- ScGeIO6 (space group #149): MS-B86bl (remark: doubtful: the cell's symmetry or starting geometry may have kept it from a lower structure) mean atomic volume 13.5 Å^3/atom
- AlGaS2Te (space group Pmm2): GGA-PBEsol computed electronic band gap 2.18 eV
- ordered Si0.5Ge0.5 (space group #82), with the lattice vectors of SiSn: GFN1-xTB (tight binding) Hill shear modulus 28.24 GPa, E_VRH 70.24 GPa, elastic constant C11 82.54 GPa, elastic constant C12 27.66 GPa, elastic constant C13 26.85 GPa, elastic constant C33 83.33 GPa
- TaV2Si6 (space group C222), at 5 GPa: LDA+SOC DOS near EF (about ±0.2 eV) 0.478 states/eV per atom
- BaAgPO4 (space group #113): HSE E_onset (α = 10 μm⁻¹) 6.771 eV, reflectance at 589 nm 5.379 %, index of refraction n for 589 nm light 1.604, extinction coefficient κ (λ = 589 nm) 0.000, index of refraction n for 193 nm light 1.806, extinction coefficient κ (λ = 193 nm) 0.110
- Y2Co4Si3P (space group #99), [110] axis strained uniaxially by +1%: r²SCAN cell parameter a 3.885 Å, lattice parameter c 9.496 Å, crystal density 6.125 g/cm³, average nearest-neighbor distance 2.394 Å, smallest first-neighbour distance of phosphorus 2.221 Å, largest P–ligand distance in the first coordination shell 2.456 Å
- Co6N (space group #162): LDA DOS near EF (about ±0.2 eV) 1.294 states/eV per atom, spin polarization ratio near the Fermi energy -49.21 %, maximum site-projected spin moment 1.217 μB
- Ni6CoSi7 (space group #123), -1.5% isotropic strain within the (100) plane: r2SCAN+rVV10 DOS near EF (about ±0.4 eV) 0.328 states/eV per atom
- MoSnSSe3 (space group #8), with the lattice vectors of HfSnSSe3: r2SCAN+rVV10 average nearest-neighbor distance 2.499 Å, average distance from the Mo site to its 6 nearest neighbors 2.562 Å
- Sr2Ca2Bi2Se (space group #139), at 1 gigapascals: HSE cell parameter a 5.316 Å, lattice parameter c 17.34 Å, crystal density 5.099 g/cm³, average nearest-neighbor distance 2.970 Å
- Ti4SnS6Se4 (space group #156), at 0.5 gigapascals: r2SCAN+rVV10 mean atomic volume 21.0 Å^3/atom
- FrKNaSb (space group #164): GGA-PBEsol mean atomic volume 41.7 Å^3/atom
- ordered Ga0.25Al0.75As0.5P0.5 (space group #6): LDA (remark: doubtful: it includes the strain energy of another functional's geometry) ΔEf -0.48 eV per atom
- α-PbO2-type germanium(IV) oxide: MS1 electron band mass 0.22 m₀
- CaPb2Te3 (space group #164): SCAN+rVV10 mean atomic volume 33.6 Å^3/atom
- ordered Ta0.25Nb0.75As0.5P0.5 (space group #8): r²SCAN mean atomic volume 16.7 Å^3/atom
- In2Al3N3P2 (space group #160), [0001] axis strained uniaxially by -1.5%: GGA-PBEsol mean atomic volume 15.7 Å^3/atom
- In2SiSTe2 (space group #156): r2SCAN+SOC (remark: doubtful: it includes the strain energy of another functional's geometry) ΔEf -0.17 eV per atom
- C5H6O2 (space group #14): HSE06+D3(BJ) (remark: doubtful: the cell isn't fully relaxed) computed smallest valence-to-conduction band gap at the same k-point 4.137 eV
- Ga2TaPO8 (space group #65), at 6 gigapascals: r²SCAN Hill shear modulus 132.3 GPa, E_VRH 340.8 GPa, νH 0.288, polycrystalline P-wave velocity 7.957 km s⁻¹, speed of sound (shear waves, polycrystal) 4.344 km s⁻¹
- GeC (germanium carbide) (space group #156), at 5 gigapascals: GGA-PBEsol lowest Γ-point phonon frequency excluding acoustic modes (imaginary reported as negative) 101.5 cm⁻¹
- ordered Zr1.5Ti0.5CSn (space group #156): GGA-PBEsol bulk modulus 140 GPa
- wurtzite gallium monophosphide (space group #186), +1.12% [1-100]/[11-20] shear strain: r²SCAN (remark: doubtful) electron band mass 0.32 m₀ [measured: GaP (F-43m): electron mass = 0.25 m_e (n-type, cyclotron mass, B along [100], pulsed-field cyclotron resonance)]
- Li3Sc3Pd2PtSi3 (space group #44): B3LYP computed smallest valence-to-conduction band gap at the same k-point 1.733 eV